V2PtB2 [Cmmm]; r²SCAN; E$_f$ -0.73 eV/atom
triclinic C$_3$H$_4$Se$_2$ [P-1]; r²SCAN+rVV10; E$_f$ 0.20 eV/atom
trigonal Mn$_2$TeO$_6$ [P312]; r²SCAN+U; E$_f$ -1.67 eV/atom
cubic perovskite thallium cadmium trifluoride; r²SCAN+rVV10; E$_f$ -2.27 eV/atom
tetragonal LiNiVF$_6$ [P4$_2$nm]; r²SCAN+U; E$_f$ -2.92 eV/atom
orthorhombic Sr$_2$Fe$_2$O$_5$ [Pmmm]; r²SCAN; E$_f$ -2.32 eV/atom; vs experiment: Sr2Fe2O5 (Ima2): formation enthalpy -509.6 kcal/mol (298 K)
tetragonal Rb$_2$LiBaCl$_5$ [I4/mcm]; GGA-PBE; E$_f$ -2.13 eV/atom
tetragonal Hf$_2$NbTe$_2$ [I4/mmm]; GGA-PBE; E$_f$ -0.58 eV/atom
cubic Ni$_3$SiC [Pm-3m]; r²SCAN; E$_f$ 0.11 eV/atom
rhombohedral Sc$_2$Mo$_4$Al$_3$B$_6$ [R-3m]; GGA-PBE; E$_f$ -0.60 eV/atom
ThCr2Si2-type BaRh$_2$As$_2$; r²SCAN; E$_f$ -0.94 eV/atom
monoclinic CoNb$_2$S$_4$ [Pc]; r²SCAN+rVV10; E$_f$ -1.11 eV/atom
orthorhombic caesium tetrachlorogallate (CsGaCl$_4$) [Ccce]; GGA-PBE; E$_f$ -1.58 eV/atom
Sc4AlSn [P-6m2]; GGA-PBE; E$_f$ -0.45 eV/atom
cubic zinc tungsten oxide (ZnWO$_4$) [F-43m]; r²SCAN; E$_f$ -2.06 eV/atom; vs experiment: ZnWO4 (P2/c): formation enthalpy -2.12 eV/atom (298 K)
tetragonal rubidium niobate (RbNbO$_3$) [P4mm]; r²SCANh; E$_f$ -2.71 eV/atom
monoclinic LiSnMoF$_6$ [Cm]; r²SCAN; E$_f$ -2.61 eV/atom
tetragonal Sn$_3$Ge$_2$O$_{10}$ [P4$_2$/mnm]; r²SCAN; E$_f$ -1.81 eV/atom
orthorhombic zinc tin nitride (ZnSnN$_2$) [Pmc2$_1$]; r²SCAN; E$_f$ -0.09 eV/atom
tetragonal SrCaRh$_4$As$_4$ [P4/mmm], spin-unpolarized; r²SCAN; E$_f$ -0.86 eV/atom
KCu3S2 [P-3m1]; HSE; E$_f$ -0.65 eV/atom
orthorhombic AlHfTaO$_6$ [Fdd2]; GGA-PBE; E$_f$ -3.06 eV/atom
tetragonal CsKCdTe$_2$ [I-4m2]; HSEsol; E$_f$ -0.80 eV/atom
phenakite-type dilithium tetrafluoroberyllate; r²SCAN+rVV10; E$_f$ -3.35 eV/atom; vs experiment: formation enthalpy -2255.2 kJ/mol